According to SCAN+rVV10, a (100)-oriented surface of EuC2 [I4/mmm, #139] (film thickness 3.8 Å) (remark: doubtful: it includes the strain energy of another functional's geometry) has a surface formation energy of 1.05 J/m^2.
At the DFT (PBEsol) level, Al3Ga2NP4 [P1] shows an Al5NP4–Ga5NP4 mixing energy (I-4 endmembers as reference) of -20.15 meV per atom.